When Na2In3ZrTe6 (R-3m) is calculated with r²SCAN+rVV10, the volume per atom is 29.1 Å³ per atom. When BaBe3O4 (P-62c) is calculated with MPB, on r²SCAN with the gap of HSE06, the minimum wavelength for anomalous GVD in a waveguide is 564 nm.